formula	space group	system	functional	result
ordered W0.5Mo0.5Te2	No. 31	two-dimensional structure, layer number N = 1	optB88-vdW	average DOS within approximately ±0.2 eV of the Fermi level 0.161 states/eV per atom
L21 DyAg2In	-	-	DFT (r2SCAN)	average DOS within approximately ±0.2 eV of the Fermi level 2.162 states/eV per atom; average Fermi velocity 1.430 10⁵ m/s; spin polarization near E_F -83.21 %; maximum atom-resolved spin moment 4.653 μ_B
CaAgCuSi2	I-4m2	(100) surface, 4.1 Å film	hybrid DFT (HSE06)	average DOS within approximately ±0.2 eV of the Fermi level 0.504 states/eV per atom
Cu8Ge(100)	No. 139	film thickness 15.3 Å	DFT (r2SCAN)	average DOS within approximately ±0.2 eV of the Fermi level 0.269 states/eV per atom